Relaxed structures from a DFT study of hexafluoroacetylacetone (enol) adsorbed on Ge(100)-(2×1), with one OH and one H on each dimer, and every OH on the same side of the row

They can include metastable forms and reference structures, such as a clean host or a free molecule. Learned potentials proposed many of the starting structures, and made any amorphous part.

A slab (C5F6Ge56H26O6), relaxed in r2SCAN+rVV10 with the first 32 atoms held:
99
Lattice="11.3135 0 0 0 11.3135 0 0 0 32" pbc="T T F"
H 3.679 0.85 5.012
H 9.329 0.845 5
H 4.81 1.982 5.005
H 10.466 1.981 5.005
H 0.845 3.673 5
H 6.507 3.678 5.011
H 1.98 4.81 5.005
H 7.639 4.811 5.005
H 3.673 6.502 5
H 9.335 6.507 5.012
H 4.809 7.638 5.005
H 10.467 7.639 5.005
H 0.85 9.335 5.012
H 6.502 9.33 5
H 1.982 10.467 5.005
H 7.637 10.466 5.005
Ge 2.828 0 5.94
Ge 8.485 0 5.94
Ge 0 2.828 5.94
Ge 5.657 2.828 5.94
Ge 2.828 5.657 5.94
Ge 8.485 5.657 5.94
Ge 0 8.485 5.94
Ge 5.657 8.485 5.94
Ge 1.414 1.414 7.354
Ge 7.071 1.414 7.354
Ge 4.243 4.243 7.354
Ge 9.899 4.243 7.354
Ge 1.414 7.071 7.354
Ge 7.071 7.071 7.354
Ge 4.243 9.899 7.354
Ge 9.899 9.899 7.354
Ge 11.295 0.02 8.762
Ge 2.806 2.849 8.761
Ge 8.509 2.809 8.765
Ge 0.022 5.63 8.754
Ge 5.638 5.677 8.76
Ge 2.849 8.47 8.762
Ge 8.461 8.509 8.759
Ge 5.669 11.296 8.758
Ge 4.228 1.406 10.098
Ge 7.073 4.246 10.097
Ge 9.907 7.072 10.074
Ge 1.422 9.909 10.099
Ge 4.244 7.071 10.246
Ge 7.064 9.907 10.243
Ge 9.907 1.415 10.256
Ge 1.408 4.236 10.252
Ge 0.019 8.467 11.441
Ge 2.816 0.01 11.497
Ge 5.663 2.808 11.45
Ge 8.502 5.666 11.453
Ge 8.484 -0.001 11.698
Ge 0.009 2.82 11.729
Ge 2.819 5.661 11.693
Ge 5.645 8.503 11.7
Ge 6.998 1.476 13.015
Ge 4.27 4.13 12.974
Ge 9.834 4.324 13.009
Ge 1.349 7.143 13.013
Ge 7.178 7.056 12.99
Ge 9.982 9.815 12.959
Ge 4.162 9.972 13.029
Ge 1.479 1.344 13.082
Ge 6.202 5.113 14.067
Ge 5.166 0.493 14.296
Ge 3.389 2.263 14.322
Ge 7.976 3.343 14.257
Ge 10.821 6.156 14.281
Ge 9.084 7.962 14.269
Ge 2.308 8.994 14.293
Ge 0.502 10.751 14.279
H 5.549 0.116 15.732
H 8.296 3.04 15.728
H 11.192 5.789 15.723
H 2.68 8.604 15.73
O 5.646 5.688 15.799
O 8.782 8.598 15.915
O 11.26 11.175 15.923
O 2.921 2.727 15.974
H 10.584 10.551 16.221
H 6.488 5.978 16.324
H 5.457 4.836 16.368
H 3.701 2.843 16.538
H 8.568 7.877 16.528
O 5.499 3.629 17.146
O 7.718 6.072 17.112
F 7.071 1.057 17.906
C 8.108 5.221 17.945
C 6.405 3.324 17.959
F 10.406 4.67 18.191
F 9.888 6.771 18.272
F 5.004 1.457 18.421
C 7.557 4.004 18.37
C 6.252 1.906 18.559
C 9.473 5.546 18.602
H 8.145 3.483 19.114
F 6.571 1.86 19.858
F 9.408 5.475 19.939

A slab (C5F6Ge56H26O6), relaxed in r2SCAN+rVV10 with the first 32 atoms held:
99
Lattice="11.3135 0 0 0 11.3135 0 0 0 32" pbc="T T F"
H 3.679 0.85 5.012
H 9.329 0.845 5
H 4.81 1.982 5.005
H 10.466 1.981 5.005
H 0.845 3.673 5
H 6.507 3.678 5.011
H 1.98 4.81 5.005
H 7.639 4.811 5.005
H 3.673 6.502 5
H 9.335 6.507 5.012
H 4.809 7.638 5.005
H 10.467 7.639 5.005
H 0.85 9.335 5.012
H 6.502 9.33 5
H 1.982 10.467 5.005
H 7.637 10.466 5.005
Ge 2.828 0 5.94
Ge 8.485 0 5.94
Ge 0 2.828 5.94
Ge 5.657 2.828 5.94
Ge 2.828 5.657 5.94
Ge 8.485 5.657 5.94
Ge 0 8.485 5.94
Ge 5.657 8.485 5.94
Ge 1.414 1.414 7.354
Ge 7.071 1.414 7.354
Ge 4.243 4.243 7.354
Ge 9.899 4.243 7.354
Ge 1.414 7.071 7.354
Ge 7.071 7.071 7.354
Ge 4.243 9.899 7.354
Ge 9.899 9.899 7.354
Ge 11.289 0.02 8.761
Ge 8.494 2.803 8.76
Ge 2.809 2.851 8.761
Ge 0.028 5.645 8.759
Ge 5.633 5.676 8.762
Ge 2.842 8.456 8.758
Ge 8.465 8.509 8.762
Ge 5.684 11.302 8.76
Ge 4.261 1.433 10.095
Ge 7.056 4.232 10.096
Ge 9.915 7.086 10.09
Ge 1.402 9.885 10.086
Ge 9.884 1.407 10.248
Ge 1.42 4.25 10.249
Ge 4.233 7.063 10.251
Ge 7.076 9.909 10.251
Ge 8.521 5.627 11.415
Ge 2.866 11.276 11.409
Ge 5.639 2.852 11.514
Ge 11.299 8.505 11.5
Ge 8.476 0.006 11.736
Ge 11.302 2.833 11.675
Ge 2.825 5.657 11.733
Ge 5.656 8.484 11.679
Ge 1.503 1.324 12.884
Ge 7.167 6.983 12.903
Ge 6.989 1.498 13.043
Ge 9.831 4.305 13.008
Ge 1.328 7.144 13.026
Ge 4.184 9.963 13.004
Ge 4.298 4.197 13.108
Ge 9.949 9.842 13.088
Ge 3.315 2.242 14.231
Ge 0.597 10.82 14.222
Ge 5.131 0.503 14.287
Ge 7.977 3.354 14.293
Ge 6.25 5.183 14.257
Ge 10.784 6.163 14.276
Ge 8.976 7.911 14.256
Ge 2.326 8.996 14.27
H 5.47 0.119 15.734
H 8.367 3.005 15.737
H 11.142 5.781 15.717
H 2.692 8.658 15.726
O 0.421 0.291 15.852
O 2.633 2.577 15.875
O 6.08 5.973 15.858
O 8.416 8.309 15.91
H 1.935 1.929 16.062
H 7.707 7.7 16.163
H 5.354 5.596 16.384
H 0.014 11.025 16.504
F 5.346 2.963 16.832
O 3.751 5.103 17.183
H 2.388 5.949 17.421
C 3.486 4.069 17.816
C 4.607 3.025 17.946
O 1.484 5.996 17.856
F 4.159 1.803 18.235
F 10.318 4.814 18.282
C 2.271 3.868 18.531
C 1.34 4.861 18.491
F 5.419 3.411 18.949
H 2.08 2.95 19.062
C 11.307 4.752 19.182
F 11.193 3.6 19.85
F 11.142 5.759 20.048

A slab (C5F6Ge56H26O6), relaxed in r2SCAN+rVV10 with the first 32 atoms held:
99
Lattice="11.3135 0 0 0 11.3135 0 0 0 32" pbc="T T F"
H 3.679 0.85 5.012
H 9.329 0.845 5
H 4.81 1.982 5.005
H 10.466 1.981 5.005
H 0.845 3.673 5
H 6.507 3.678 5.011
H 1.98 4.81 5.005
H 7.639 4.811 5.005
H 3.673 6.502 5
H 9.335 6.507 5.012
H 4.809 7.638 5.005
H 10.467 7.639 5.005
H 0.85 9.335 5.012
H 6.502 9.33 5
H 1.982 10.467 5.005
H 7.637 10.466 5.005
Ge 2.828 0 5.94
Ge 8.485 0 5.94
Ge 0 2.828 5.94
Ge 5.657 2.828 5.94
Ge 2.828 5.657 5.94
Ge 8.485 5.657 5.94
Ge 0 8.485 5.94
Ge 5.657 8.485 5.94
Ge 1.414 1.414 7.354
Ge 7.071 1.414 7.354
Ge 4.243 4.243 7.354
Ge 9.899 4.243 7.354
Ge 1.414 7.071 7.354
Ge 7.071 7.071 7.354
Ge 4.243 9.899 7.354
Ge 9.899 9.899 7.354
Ge 11.294 0.021 8.76
Ge 2.805 2.85 8.757
Ge 8.516 2.811 8.758
Ge 0.008 5.637 8.764
Ge 5.637 5.682 8.758
Ge 2.848 8.478 8.765
Ge 8.465 8.501 8.762
Ge 5.676 11.279 8.757
Ge 4.231 1.396 10.076
Ge 7.093 4.263 10.081
Ge 9.89 7.07 10.11
Ge 1.413 9.912 10.107
Ge 1.403 4.239 10.243
Ge 4.25 7.084 10.245
Ge 9.906 1.413 10.251
Ge 7.067 9.884 10.253
Ge 5.698 2.792 11.386
Ge 2.814 0.024 11.492
Ge 8.467 5.675 11.506
Ge 0.014 8.472 11.463
Ge 0 2.829 11.72
Ge 2.817 5.673 11.669
Ge 5.657 8.479 11.735
Ge 8.495 11.294 11.688
Ge 4.326 4.148 12.859
Ge 7.014 1.471 12.972
Ge 9.831 4.318 13.018
Ge 1.354 7.138 13.024
Ge 9.96 9.801 12.994
Ge 4.158 9.974 13.014
Ge 1.469 1.365 13.081
Ge 7.127 7.011 13.111
Ge 5.151 0.525 14.228
Ge 3.437 2.341 14.209
Ge 6.175 5.01 14.183
Ge 7.991 3.298 14.259
Ge 10.825 6.151 14.29
Ge 9.072 7.932 14.328
Ge 2.307 9.009 14.282
Ge 0.505 10.762 14.267
H 5.508 0.224 15.679
H 8.3 2.941 15.718
H 11.203 5.778 15.73
H 2.676 8.671 15.733
O 3.35 3.151 15.836
O 5.552 5.236 15.897
O 0.055 11.243 15.934
H 4.785 4.658 16.059
O 8.934 8.34 16.052
H 8.12 8.811 16.309
H 10.735 10.618 16.312
H 5.616 6.574 16.466
H 3.146 2.542 16.555
O 5.799 7.555 16.753
F 3.221 6.538 17.149
O 7.022 10.078 17.097
C 4.999 8.009 17.671
C 6.056 10.225 17.828
F 6.713 1.203 18.015
F 4.596 0.774 18.197
C 3.947 7.024 18.174
C 5.06 9.263 18.197
C 5.84 0.312 18.467
F 4.552 5.977 18.761
H 4.316 9.548 18.925
F 3.106 7.566 19.052
F 5.954 0.242 19.804

A slab (C5F6Ge56H26O6), relaxed in r2SCAN+rVV10 with the first 32 atoms held:
99
Lattice="11.3135 0 0 0 11.3135 0 0 0 32" pbc="T T F"
H 3.679 0.85 5.012
H 9.329 0.845 5
H 4.81 1.982 5.005
H 10.466 1.981 5.005
H 0.845 3.673 5
H 6.507 3.678 5.011
H 1.98 4.81 5.005
H 7.639 4.811 5.005
H 3.673 6.502 5
H 9.335 6.507 5.012
H 4.809 7.638 5.005
H 10.467 7.639 5.005
H 0.85 9.335 5.012
H 6.502 9.33 5
H 1.982 10.467 5.005
H 7.637 10.466 5.005
Ge 2.828 0 5.94
Ge 8.485 0 5.94
Ge 0 2.828 5.94
Ge 5.657 2.828 5.94
Ge 2.828 5.657 5.94
Ge 8.485 5.657 5.94
Ge 0 8.485 5.94
Ge 5.657 8.485 5.94
Ge 1.414 1.414 7.354
Ge 7.071 1.414 7.354
Ge 4.243 4.243 7.354
Ge 9.899 4.243 7.354
Ge 1.414 7.071 7.354
Ge 7.071 7.071 7.354
Ge 4.243 9.899 7.354
Ge 9.899 9.899 7.354
Ge 11.29 0.019 8.761
Ge 8.494 2.804 8.761
Ge 2.809 2.851 8.761
Ge 0.028 5.644 8.759
Ge 5.635 5.675 8.763
Ge 2.843 8.454 8.757
Ge 8.466 8.508 8.762
Ge 5.685 11.302 8.759
Ge 4.261 1.432 10.091
Ge 7.057 4.232 10.1
Ge 9.916 7.085 10.093
Ge 1.401 9.88 10.085
Ge 9.885 1.406 10.248
Ge 1.421 4.252 10.249
Ge 7.077 9.908 10.249
Ge 4.233 7.061 10.252
Ge 8.524 5.627 11.422
Ge 2.87 11.271 11.401
Ge 5.633 2.853 11.514
Ge 11.301 8.502 11.503
Ge 8.479 0.002 11.734
Ge 11.304 2.833 11.673
Ge 2.825 5.655 11.737
Ge 5.657 8.485 11.678
Ge 1.506 1.318 12.872
Ge 7.171 6.991 12.906
Ge 6.987 1.494 13.033
Ge 9.839 4.306 13.015
Ge 1.332 7.144 13.032
Ge 4.183 9.96 13.003
Ge 4.296 4.198 13.114
Ge 9.952 9.841 13.09
Ge 3.311 2.236 14.225
Ge 6.259 5.184 14.248
Ge 0.604 10.818 14.217
Ge 5.131 0.504 14.281
Ge 7.975 3.348 14.28
Ge 10.793 6.163 14.29
Ge 8.983 7.91 14.262
Ge 2.331 8.994 14.276
H 5.472 0.125 15.731
H 8.346 2.998 15.732
H 11.154 5.783 15.734
H 2.698 8.663 15.731
O 0.433 0.302 15.842
O 2.608 2.525 15.866
O 6.107 5.955 15.863
O 8.42 8.308 15.916
H 1.892 1.887 16.027
H 7.71 7.697 16.166
F 3.027 5.277 16.437
H 5.733 5.314 16.488
H 0.037 11.04 16.506
O 5.067 3.668 17.192
C 2.973 4.704 17.638
H 5.825 2.312 17.702
C 3.971 3.538 17.762
F 1.715 4.341 17.894
O 5.782 1.478 18.258
C 3.654 2.453 18.629
F 3.322 5.635 18.551
C 4.592 1.483 18.807
F 4.397 10.464 18.899
H 2.688 2.379 19.099
C 4.346 0.252 19.657
F 3.146 0.298 20.246
F 5.277 0.143 20.611

A slab (C5F6Ge56H26O6), relaxed in r2SCAN+rVV10 with the first 32 atoms held:
99
Lattice="11.3135 0 0 0 11.3135 0 0 0 32" pbc="T T F"
H 3.679 0.85 5.012
H 9.329 0.845 5
H 4.81 1.982 5.005
H 10.466 1.981 5.005
H 0.845 3.673 5
H 6.507 3.678 5.011
H 1.98 4.81 5.005
H 7.639 4.811 5.005
H 3.673 6.502 5
H 9.335 6.507 5.012
H 4.809 7.638 5.005
H 10.467 7.639 5.005
H 0.85 9.335 5.012
H 6.502 9.33 5
H 1.982 10.467 5.005
H 7.637 10.466 5.005
Ge 2.828 0 5.94
Ge 8.485 0 5.94
Ge 0 2.828 5.94
Ge 5.657 2.828 5.94
Ge 2.828 5.657 5.94
Ge 8.485 5.657 5.94
Ge 0 8.485 5.94
Ge 5.657 8.485 5.94
Ge 1.414 1.414 7.354
Ge 7.071 1.414 7.354
Ge 4.243 4.243 7.354
Ge 9.899 4.243 7.354
Ge 1.414 7.071 7.354
Ge 7.071 7.071 7.354
Ge 4.243 9.899 7.354
Ge 9.899 9.899 7.354
Ge 11.292 0.02 8.763
Ge 2.811 2.849 8.763
Ge 8.501 2.803 8.759
Ge 0.035 5.629 8.751
Ge 5.634 5.678 8.763
Ge 2.844 8.465 8.761
Ge 8.461 8.51 8.758
Ge 5.669 11.307 8.763
Ge 4.246 1.433 10.115
Ge 7.063 4.232 10.091
Ge 9.915 7.069 10.061
Ge 1.414 9.901 10.098
Ge 7.061 9.909 10.241
Ge 9.896 1.412 10.252
Ge 1.424 4.24 10.255
Ge 4.232 7.068 10.252
Ge 8.524 5.633 11.408
Ge 5.653 2.851 11.508
Ge 0 8.469 11.452
Ge 2.839 11.309 11.468
Ge 8.464 0.009 11.705
Ge 0.001 2.829 11.701
Ge 2.829 5.654 11.729
Ge 5.644 8.497 11.689
Ge 7.165 6.988 12.893
Ge 1.475 1.334 13.004
Ge 6.995 1.493 13.041
Ge 9.834 4.314 13.001
Ge 1.33 7.137 13.017
Ge 9.928 9.796 12.98
Ge 4.17 9.973 13.033
Ge 4.319 4.204 13.091
Ge 8.986 7.915 14.227
Ge 0.509 10.737 14.181
Ge 5.155 0.499 14.319
Ge 3.366 2.264 14.259
Ge 7.997 3.343 14.286
Ge 6.283 5.185 14.254
Ge 10.789 6.164 14.278
Ge 2.306 8.989 14.277
H 8.403 2.986 15.72
H 11.149 5.791 15.723
H 2.637 8.65 15.737
H 5.517 0.132 15.762
O 6.159 6.038 15.827
O 2.846 2.913 15.904
O 8.476 8.421 15.868
O 0.04 11.295 15.852
H 7.79 7.817 16.189
H 10.799 10.658 16.317
H 1.482 0.565 16.462
H 5.788 5.469 16.521
O 2.449 0.718 16.617
H 3.848 4.104 16.661
C 2.723 2.014 17.008
F 0.413 2.604 17.094
O 4.603 4.249 17.281
C 3.979 2.011 17.836
C 1.537 2.591 17.825
C 4.779 3.074 17.92
F 7.09 3.449 18.018
F 1.786 3.85 18.215
H 4.202 1.117 18.397
C 6.021 3.108 18.768
F 1.309 1.853 18.918
F 6.277 1.927 19.335
F 5.916 4.026 19.741

A slab (C5F6Ge56H26O6), relaxed in r2SCAN+rVV10 with the first 32 atoms held:
99
Lattice="11.3135 0 0 0 11.3135 0 0 0 32" pbc="T T F"
H 3.679 0.85 5.012
H 9.329 0.845 5
H 4.81 1.982 5.005
H 10.466 1.981 5.005
H 0.845 3.673 5
H 6.507 3.678 5.011
H 1.98 4.81 5.005
H 7.639 4.811 5.005
H 3.673 6.502 5
H 9.335 6.507 5.012
H 4.809 7.638 5.005
H 10.467 7.639 5.005
H 0.85 9.335 5.012
H 6.502 9.33 5
H 1.982 10.467 5.005
H 7.637 10.466 5.005
Ge 2.828 0 5.94
Ge 8.485 0 5.94
Ge 0 2.828 5.94
Ge 5.657 2.828 5.94
Ge 2.828 5.657 5.94
Ge 8.485 5.657 5.94
Ge 0 8.485 5.94
Ge 5.657 8.485 5.94
Ge 1.414 1.414 7.354
Ge 7.071 1.414 7.354
Ge 4.243 4.243 7.354
Ge 9.899 4.243 7.354
Ge 1.414 7.071 7.354
Ge 7.071 7.071 7.354
Ge 4.243 9.899 7.354
Ge 9.899 9.899 7.354
Ge 11.289 0.02 8.761
Ge 8.493 2.804 8.76
Ge 2.809 2.852 8.761
Ge 0.028 5.645 8.759
Ge 5.634 5.676 8.763
Ge 2.843 8.454 8.757
Ge 8.466 8.508 8.762
Ge 5.685 11.302 8.759
Ge 4.261 1.433 10.091
Ge 7.057 4.232 10.099
Ge 9.916 7.086 10.092
Ge 1.401 9.881 10.086
Ge 9.884 1.407 10.247
Ge 1.421 4.253 10.249
Ge 7.076 9.909 10.249
Ge 4.232 7.062 10.252
Ge 8.524 5.627 11.419
Ge 2.87 11.271 11.402
Ge 5.633 2.854 11.513
Ge 11.3 8.504 11.504
Ge 8.477 0.004 11.734
Ge 11.303 2.834 11.672
Ge 2.824 5.657 11.737
Ge 5.655 8.487 11.678
Ge 1.504 1.319 12.869
Ge 7.17 6.992 12.901
Ge 6.986 1.496 13.033
Ge 9.838 4.308 13.014
Ge 1.331 7.145 13.033
Ge 4.183 9.963 13.007
Ge 4.295 4.2 13.113
Ge 9.95 9.843 13.09
Ge 3.306 2.239 14.224
Ge 6.259 5.187 14.245
Ge 0.602 10.821 14.216
Ge 5.129 0.509 14.284
Ge 7.974 3.351 14.279
Ge 10.79 6.166 14.288
Ge 8.98 7.912 14.26
Ge 2.329 8.996 14.277
H 5.468 0.138 15.737
H 8.345 3.002 15.731
H 11.146 5.788 15.733
H 2.694 8.666 15.733
O 0.43 0.307 15.84
O 2.597 2.526 15.863
O 6.111 5.964 15.858
O 8.412 8.304 15.913
H 1.879 1.889 16.019
H 7.701 7.692 16.158
F 2.998 5.332 16.25
H 5.72 5.332 16.483
H 0.047 11.042 16.507
O 4.975 3.748 17.213
C 2.891 4.861 17.493
C 3.854 3.686 17.744
F 1.616 4.544 17.73
H 5.652 2.389 17.806
F 3.228 5.857 18.338
O 5.557 1.584 18.397
C 3.47 2.671 18.666
C 4.358 1.671 18.918
H 2.488 2.664 19.11
F 4.046 10.671 19.117
C 4.038 0.497 19.822
F 2.833 0.629 20.386
F 4.948 0.388 20.795

A slab (C5F6Ge56H26O6), relaxed in r2SCAN+rVV10 with the first 32 atoms held:
99
Lattice="11.3135 0 0 0 11.3135 0 0 0 32" pbc="T T F"
H 3.679 0.85 5.012
H 9.329 0.845 5
H 4.81 1.982 5.005
H 10.466 1.981 5.005
H 0.845 3.673 5
H 6.507 3.678 5.011
H 1.98 4.81 5.005
H 7.639 4.811 5.005
H 3.673 6.502 5
H 9.335 6.507 5.012
H 4.809 7.638 5.005
H 10.467 7.639 5.005
H 0.85 9.335 5.012
H 6.502 9.33 5
H 1.982 10.467 5.005
H 7.637 10.466 5.005
Ge 2.828 0 5.94
Ge 8.485 0 5.94
Ge 0 2.828 5.94
Ge 5.657 2.828 5.94
Ge 2.828 5.657 5.94
Ge 8.485 5.657 5.94
Ge 0 8.485 5.94
Ge 5.657 8.485 5.94
Ge 1.414 1.414 7.354
Ge 7.071 1.414 7.354
Ge 4.243 4.243 7.354
Ge 9.899 4.243 7.354
Ge 1.414 7.071 7.354
Ge 7.071 7.071 7.354
Ge 4.243 9.899 7.354
Ge 9.899 9.899 7.354
Ge 11.291 0.02 8.761
Ge 2.81 2.849 8.761
Ge 8.502 2.799 8.759
Ge 0.03 5.638 8.757
Ge 5.635 5.677 8.76
Ge 2.839 8.463 8.762
Ge 8.464 8.509 8.759
Ge 5.678 11.304 8.762
Ge 4.25 1.428 10.102
Ge 7.06 4.227 10.086
Ge 9.916 7.082 10.08
Ge 1.403 9.896 10.099
Ge 4.234 7.065 10.246
Ge 7.076 9.912 10.247
Ge 9.892 1.404 10.254
Ge 1.419 4.242 10.252
Ge 8.526 5.62 11.405
Ge 2.849 11.296 11.444
Ge 5.646 2.847 11.501
Ge 11.292 8.5 11.489
Ge 8.479 0 11.734
Ge 0 2.82 11.692
Ge 2.828 5.655 11.721
Ge 5.651 8.495 11.674
Ge 7.169 6.985 12.882
Ge 1.496 1.329 12.961
Ge 6.99 1.495 13.035
Ge 9.836 4.303 13.002
Ge 1.339 7.151 13.005
Ge 4.18 9.966 13.012
Ge 4.3 4.189 13.082
Ge 9.96 9.841 13.084
Ge 6.257 5.175 14.221
Ge 8.998 7.886 14.224
Ge 5.135 0.509 14.289
Ge 3.336 2.27 14.27
Ge 7.984 3.348 14.285
Ge 10.816 6.153 14.262
Ge 2.326 8.989 14.271
Ge 0.581 10.798 14.269
H 5.498 0.129 15.733
H 8.352 3.011 15.737
H 11.203 5.769 15.697
H 2.724 8.597 15.7
O 6.066 6.018 15.817
O 0.276 0.144 15.903
O 2.826 2.726 15.928
O 8.337 8.129 15.915
H 7.492 7.647 15.969
H 2.147 2.117 16.248
H 5.798 5.435 16.535
H 0.066 10.723 16.502
H 9.146 7.29 17.027
O 10.996 8.751 17.061
O 9.183 6.444 17.589
C 0.325 8.181 17.935
F 1.821 10.044 17.938
F 10.008 3.866 18.018
C 10.233 6.184 18.306
F 2.669 8.097 18.375
C 0.05 6.908 18.524
C 1.582 8.874 18.524
C 10.069 4.817 18.964
H 0.776 6.498 19.21
F 8.933 4.766 19.67
F 11.081 4.518 19.784
F 1.417 9.092 19.84

A slab (C5F6Ge56H26O6), relaxed in r2SCAN+rVV10 with the first 32 atoms held:
99
Lattice="11.3135 0 0 0 11.3135 0 0 0 32" pbc="T T F"
H 3.679 0.85 5.012
H 9.329 0.845 5
H 4.81 1.982 5.005
H 10.466 1.981 5.005
H 0.845 3.673 5
H 6.507 3.678 5.011
H 1.98 4.81 5.005
H 7.639 4.811 5.005
H 3.673 6.502 5
H 9.335 6.507 5.012
H 4.809 7.638 5.005
H 10.467 7.639 5.005
H 0.85 9.335 5.012
H 6.502 9.33 5
H 1.982 10.467 5.005
H 7.637 10.466 5.005
Ge 2.828 0 5.94
Ge 8.485 0 5.94
Ge 0 2.828 5.94
Ge 5.657 2.828 5.94
Ge 2.828 5.657 5.94
Ge 8.485 5.657 5.94
Ge 0 8.485 5.94
Ge 5.657 8.485 5.94
Ge 1.414 1.414 7.354
Ge 7.071 1.414 7.354
Ge 4.243 4.243 7.354
Ge 9.899 4.243 7.354
Ge 1.414 7.071 7.354
Ge 7.071 7.071 7.354
Ge 4.243 9.899 7.354
Ge 9.899 9.899 7.354
Ge 11.293 0.019 8.764
Ge 2.81 2.849 8.762
Ge 8.503 2.8 8.758
Ge 0.035 5.631 8.752
Ge 5.633 5.678 8.762
Ge 2.84 8.466 8.763
Ge 8.463 8.509 8.757
Ge 5.672 11.307 8.763
Ge 4.245 1.431 10.112
Ge 7.064 4.229 10.084
Ge 9.918 7.073 10.064
Ge 1.408 9.899 10.105
Ge 4.23 7.068 10.249
Ge 7.067 9.91 10.241
Ge 9.899 1.411 10.253
Ge 1.423 4.24 10.254
Ge 8.529 5.625 11.398
Ge 5.651 2.851 11.501
Ge 11.302 8.476 11.47
Ge 2.84 11.307 11.467
Ge 8.473 0.007 11.711
Ge 0.004 2.828 11.703
Ge 2.825 5.655 11.726
Ge 5.648 8.495 11.68
Ge 7.172 6.984 12.872
Ge 1.474 1.328 13.008
Ge 6.996 1.495 13.031
Ge 9.837 4.318 13.002
Ge 1.325 7.133 13.02
Ge 9.922 9.8 13.021
Ge 4.179 9.97 13.026
Ge 4.315 4.204 13.084
Ge 3.374 2.256 14.248
Ge 6.275 5.194 14.237
Ge 8.963 7.906 14.246
Ge 0.54 10.709 14.204
Ge 5.164 0.496 14.31
Ge 7.989 3.35 14.276
Ge 10.783 6.168 14.289
Ge 2.329 8.973 14.273
H 8.389 2.988 15.714
H 11.15 5.779 15.728
H 2.654 8.647 15.735
H 5.532 0.135 15.753
O 6.143 6.06 15.805
O 2.856 2.888 15.901
O 8.355 8.34 15.868
O 0.223 11.043 15.968
H 10.718 0.21 16.131
H 7.652 7.719 16.113
H 1.628 0.454 16.468
H 5.738 5.51 16.496
O 2.587 0.673 16.61
H 3.797 4.123 16.64
C 2.779 1.98 17.003
F 0.431 2.423 17.062
O 4.538 4.316 17.265
C 4.024 2.056 17.842
C 1.553 2.485 17.81
C 4.768 3.16 17.92
F 7.064 3.62 18.019
F 1.713 3.757 18.192
H 4.289 1.18 18.415
C 6.002 3.265 18.775
F 1.355 1.738 18.9
F 6.297 2.114 19.381
F 5.857 4.21 19.715

A slab (C5F6Ge56H26O6), relaxed in r2SCAN+rVV10 with the first 32 atoms held:
99
Lattice="11.3135 0 0 0 11.3135 0 0 0 32" pbc="T T F"
H 3.679 0.85 5.012
H 9.329 0.845 5
H 4.81 1.982 5.005
H 10.466 1.981 5.005
H 0.845 3.673 5
H 6.507 3.678 5.011
H 1.98 4.81 5.005
H 7.639 4.811 5.005
H 3.673 6.502 5
H 9.335 6.507 5.012
H 4.809 7.638 5.005
H 10.467 7.639 5.005
H 0.85 9.335 5.012
H 6.502 9.33 5
H 1.982 10.467 5.005
H 7.637 10.466 5.005
Ge 2.828 0 5.94
Ge 8.485 0 5.94
Ge 0 2.828 5.94
Ge 5.657 2.828 5.94
Ge 2.828 5.657 5.94
Ge 8.485 5.657 5.94
Ge 0 8.485 5.94
Ge 5.657 8.485 5.94
Ge 1.414 1.414 7.354
Ge 7.071 1.414 7.354
Ge 4.243 4.243 7.354
Ge 9.899 4.243 7.354
Ge 1.414 7.071 7.354
Ge 7.071 7.071 7.354
Ge 4.243 9.899 7.354
Ge 9.899 9.899 7.354
Ge 11.293 0.021 8.763
Ge 2.807 2.85 8.758
Ge 8.508 2.812 8.758
Ge 0.017 5.636 8.759
Ge 5.636 5.681 8.765
Ge 2.851 8.469 8.761
Ge 8.461 8.505 8.76
Ge 5.675 11.287 8.756
Ge 4.236 1.405 10.083
Ge 7.081 4.251 10.093
Ge 9.897 7.072 10.091
Ge 1.421 9.905 10.096
Ge 9.896 1.416 10.249
Ge 1.417 4.247 10.246
Ge 7.059 9.89 10.25
Ge 4.245 7.081 10.256
Ge 5.674 2.805 11.43
Ge 0.021 8.467 11.448
Ge 2.832 0.003 11.477
Ge 8.485 5.67 11.478
Ge 0.002 2.835 11.699
Ge 2.824 5.67 11.703
Ge 5.644 8.494 11.734
Ge 8.475 11.304 11.69
Ge 4.323 4.159 12.945
Ge 1.469 1.349 13.017
Ge 6.99 1.465 13.003
Ge 9.845 4.326 13.005
Ge 7.141 7.017 13.049
Ge 1.349 7.147 13.03
Ge 9.975 9.819 12.959
Ge 4.154 9.981 13.048
Ge 3.376 2.316 14.221
Ge 8.007 3.307 14.236
Ge 6.223 5.049 14.193
Ge 0.508 10.778 14.241
Ge 5.142 0.52 14.309
Ge 10.809 6.17 14.29
Ge 9.054 7.975 14.26
Ge 2.288 9.011 14.296
H 8.326 2.974 15.701
H 11.176 5.797 15.735
F 5.36 7.903 15.653
H 5.513 0.181 15.759
O 2.985 3.105 15.812
O 3.72 5.781 15.808
H 2.602 8.667 15.752
O 0.048 0.016 15.885
H 3.311 4.893 15.898
O 8.764 8.677 15.888
O 5.972 5.174 16.015
H 10.717 10.731 16.283
H 8.183 8.139 16.439
H 2.604 2.515 16.472
C 4.852 5.78 16.63
C 5.211 7.269 16.837
H 6.232 3.711 16.908
F 6.381 7.389 17.493
F 4.283 7.923 17.537
O 5.949 3.175 17.681
C 4.561 5.12 17.945
C 5.049 3.931 18.318
H 3.826 5.604 18.57
F 3.886 2.108 19.215
C 4.556 3.231 19.559
F 3.722 3.991 20.277
F 5.568 2.861 20.352
